Computed values

HSE06 gives intermetallic Fe3Ru2Pt4Ni3 (P2/m, #10) (remark: not the ground state) an electronic DOS in a window of about ±0.4 eV centered on the Fermi energy of 0.341 states/eV per atom, a near-E_F spin polarization of -32.37 % and a largest on-site spin moment of 3.567 μ_B.
WC predicts that the nickel vanadium oxide NiVO4 (P2/c, #13) has an electronic DOS in a window of about ±0.4 eV centered on the Fermi energy of 0.425 states/eV per atom, a near-E_F spin polarization of 40.18 % and a largest on-site spin moment of 0.710 μ_B.
SOGGA gives SnW2Se8 (P-3m1) an electronic DOS in a window of about ±0.4 eV centered on the Fermi energy of 0.593 states/eV per atom.
PBEsol gives Ir4Mn (C2/m) (at 8 GPa) an electronic DOS in a window of about ±0.4 eV centered on the Fermi energy of 0.923 states/eV per atom and a largest on-site spin moment of 2.059 μ_B.
r²SCAN predicts that Cu2CrSiSe4 (Pmn21) (+3.6% biaxial strain in the (100) plane, other dimensions held) has an electronic DOS in a window of about ±0.4 eV centered on the Fermi energy of 0.335 states/eV per atom, a near-E_F spin polarization of 92.47 %, a largest on-site spin moment of 3.898 μ_B and a mean in-plane stress (negative in compression) of 4.443 GPa.
r²SCAN predicts that intermetallic Ta4Nb7 (P-1, #2) (external pressure of 9 GPa) has an electronic DOS in a window of about ±0.4 eV centered on the Fermi energy of 1.308 states/eV per atom.
r²SCAN gives IrNi3Cu2 (P-3m1) an electronic DOS in a window of about ±0.4 eV centered on the Fermi energy of 0.969 states/eV per atom, a near-E_F spin polarization of -48.45 %, a G_VRH of 83.90 GPa, an E_VRH of 222.2 GPa, a second-order elastic constant C11 of 359.4 GPa and a second-order elastic constant C12 of 155.8 GPa.
r²SCAN gives intermetallic Ta3Nb4Co6 (R-3m, #166) an electronic DOS in a window of about ±0.4 eV centered on the Fermi energy of 0.974 states/eV per atom.
BEEF-vdW gives Si9C7 (R3m, #160) (external pressure of 2 GPa) (remark: doubtful) an electronic DOS in a window of about ±0.4 eV centered on the Fermi energy of 0.234 states/eV per atom.
v2-sregTM gives Ti8CoPd3 (P4/mmm) an electronic DOS in a window of about ±0.4 eV centered on the Fermi energy of 0.746 states/eV per atom, a near-E_F spin polarization of 2.23 % and a largest on-site spin moment of 0.928 μ_B.
PBEsol gives Si3CGe2 (P-4m2, #115) an electronic DOS in a window of about ±0.4 eV centered on the Fermi energy of 0.116 states/eV per atom.
PBEsol gives the titanium tantalum oxide TiTaO4 (P2_1/c, #14) an electronic DOS in a window of about ±0.4 eV centered on the Fermi energy of 0.502 states/eV per atom, a near-E_F spin polarization of 50.80 % and a largest on-site spin moment of 0.635 μ_B.
LDA gives the cobalt palladium iridium germanide CoPd2IrGe8 (C2, #5) (external pressure of 6 GPa) an electronic DOS in a window of about ±0.4 eV centered on the Fermi energy of 0.288 states/eV per atom.
LDA predicts that the tin silicide Sn9Si7 (P3m1, #156) (external pressure of 4 GPa) has an electronic DOS in a window of about ±0.4 eV centered on the Fermi energy of 0.174 states/eV per atom.
HSE06+D3(BJ) predicts that the titanium vanadium tin sulfide TiVSn2S8 (P-3m1, #164) ((0001) plane strained biaxially by -3.6%, remaining dimensions unchanged) has an electronic DOS in a window of about ±0.4 eV centered on the Fermi energy of 0.033 states/eV per atom, a near-E_F spin polarization of 31.31 % and a largest on-site spin moment of 1.178 μ_B.
r²SCAN gives the scandium silver oxide ScAg2O4 (I4_1/a, #88) (-2% (001) biaxial strain) (remark: doubtful: the average over energy may be far from the value at the Fermi level itself, and can even change the other way) an electronic DOS in a window of about ±0.4 eV centered on the Fermi energy of 0.501 states/eV per atom.